Computed values

formula, case, method, remark, bond dissociation energy at 0 K [eV]
the gas-phase dissociation MnCp(CO)(OH2) → MnCp(OH2) + CO, -, r2SCAN-D4//ωB97X-D3(BJ), not checked against measurements; a ground state's spin is unsure, 1.49
the gas-phase dissociation Co(EtCp)(OH) → Co(OH) + EtCp, -, PBE0-D3(BJ)//ωB97X-D3(BJ), not checked against measurements, 3.44
gas-phase Sc(2-propyl)Cl2 → ScCl2 + 2-propyl, -, r2SCAN-D4//ωB97X-D3(BJ), not checked against measurements, 2.62
gas-phase dissociation PtCl2(cod) → PtCl2 + cod, "cod: 1,5-cyclooctadiene", r2SCAN-D4//ωB97X-D3(BJ), not checked against measurements, 3.38
gas-phase dissociation MnCp(CO)(PF3) → Mn(CO)(PF3) + Cp, -, B2GP-PLYP-D3(BJ)//ωB97X-D3(BJ), not checked against measurements; a ground state's spin is unsure; spin-contaminated, 4.05
gas-phase dissociation NbF5(NHMe2) → NbF5 + HNMe2, -, PBE0-D3(BJ)//ωB97X-D3(BJ), not checked against measurements, 1.30
gas-phase dissociation Cu(acac)(C2Me2) → Cu(C2Me2) + acac, "C2Me2: 2-butyne, acac: acetylacetonato", r2SCAN-D4//ωB97X-D3(BJ), not checked against measurements, 4.78
gas-phase dissociation Rh(iPr-amd)(C2H4) → Rh(C2H4) + iPr-amd, "iPr-amd: N,N'-diisopropylacetamidinato", PBE0-D3(BJ)//ωB97X-D3(BJ), not checked against measurements, 3.11
gas-phase dissociation NbCl5(NHMe2) → NbCl5 + HNMe2, -, ωB97M-V//ωB97X-D3(BJ), not checked against measurements, 1.22
vapor-phase Mg(OAc)2 splitting into neutral Mg(OAc) and OAc fragments, -, CCSD(T)//ωB97X-D3(BJ), not checked against measurements, 5.69
the gas-phase dissociation NbF4(NEtMe) → NbF3(NEtMe) + F, -, B2GP-PLYP-D3(BJ)//ωB97X-D3(BJ), not checked against measurements, 5.31
gas-phase dissociation MgCpPh → MgCp + Ph, -, PBE0-D3(BJ)//ωB97X-D3(BJ), not checked against measurements, 2.98
SbCl3·py(g) → SbCl3(g) + py(g), py: pyridine, r2SCAN-D4//ωB97X-D3(BJ), not checked against measurements, 0.53
gas-phase dissociation Ni(NMe2)2 → Ni(NMe2) + NMe2, -, CCSD(T)//ωB97X-D3(BJ), not checked against measurements; a ground state's spin is unsure; spin-contaminated, 3.05
the gas-phase dissociation SbCl2(OiPr) → SbCl(OiPr) + Cl, -, r2SCAN-D4//ωB97X-D3(BJ), not checked against measurements, 3.58
gas-phase dissociation Zr(OMe)4(SMe2) → Zr(OMe)4 + Me2S, -, r2SCAN-D4//ωB97X-D3(BJ), not checked against measurements, 0.41
"removal of the hexamethyldisilazide ligand from GaCl2(hmds) in the gas phase, leaving GaCl2", hmds: bis(trimethylsilyl)amido, B2GP-PLYP-D3(BJ)//ωB97X-D3(BJ), not checked against measurements, 4.13
gas-phase dissociation ScCp2(SiH3) → ScCp(SiH3) + Cp, -, ωB97M-V//ωB97X-D3(BJ), not checked against measurements, 4.39